First-principles data

Ho3Pd3Ga8(100) (No. 71) / r2SCAN / work function: 4.2 eV
Ti3IrO(130) (No. 63) / r2SCAN / work function: 4.0 eV
Sc6Ni5(011) (No. 71), non-spin-polarized / r2SCAN / work function: 3.1 eV
Y3CSb (P4/mbm), (100) surface / r²SCAN+rVV10 / work function: 2.8 eV
VCo4Ga3(100) (No. 139) / r2SCAN / work function: 4.7 eV
Zr5Ni4Al(111) (No. 83), non-spin-polarized / r2SCAN / work function: 3.8 eV
InHf3N2(10-12) (No. 194) / r2SCAN / work function: 3.5 eV
CaPd2Si(211) (No. 62) / r2SCAN / work function: 3.8 eV
Fe8Co2Si(401) (No. 12) / r2SCAN / work function: 4.8 eV
HfZrSb (Pnma), (001) surface / r2SCAN / work function: 3.9 eV
NaB6 (Pm-3m), (211) surface / PBEsol / work function: 4.5 eV
trigonal strontium digermanide(02-21) / r2SCAN / work function: 3.6 eV
Mn3Co4Al(102) (No. 139) / r2SCAN / work function: 4.0 eV
Hf3OsCu2(11-20) (No. 164) / r2SCAN / work function: 4.1 eV
ScMn2Pd9(111) (No. 123) / r2SCAN / work function: 4.4 eV
Ta5GaSn2(112) (No. 140) / r2SCAN / work function: 4.0 eV
Y3Cu2Ga9(001) (No. 71) / r2SCAN / work function: 3.9 eV
LaPdCd2(131) (No. 63) / r²SCAN+rVV10 / work function: 3.5 eV
Zn2Ti5N3(01-18) (No. 166) / r2SCAN / work function: 3.4 eV
tantalum mononitride(10-11) (No. 189) / r2SCAN / work function: 4.0 eV [experiment: TaN (phase not stated): work function 4.3 eV (film, approximate, gate metal)]
Mo3N2(131) (No. 12) / r2SCAN / work function: 4.1 eV
Bi5Ti2O12(10-1) (No. 12) / r2SCAN / work function: 5.1 eV
CrB-type NbB (Cmcm), (131) surface / r2SCAN / work function: 3.5 eV [experiment: NbB (Cmcm): work function 3.61 eV (298 K)]
Hf3NbC2N2(01-15) (No. 166) / r2SCAN / work function: 3.0 eV
SrIn2As2(10-10) (No. 194) / r2SCAN / work function: 3.4 eV
SnTe3 (P21/m), (011) surface / r²SCAN+rVV10 / work function: 4.9 eV
Ce3Sn5(111) (No. 63) / r2SCAN / work function: 3.9 eV
HfRe(211) (No. 221) / r2SCAN / work function: 4.0 eV
NbNiAs2(102) (No. 62), non-spin-polarized / r2SCAN / work function: 4.8 eV
Rb12Au6O(01-12) (No. 148) / r²SCAN+rVV10 / work function: 2.1 eV
ZrSn2(010) (No. 70) / r²SCAN+rVV10 / work function: 4.5 eV
La4In2O(001) (No. 139) / r2SCAN / work function: 2.6 eV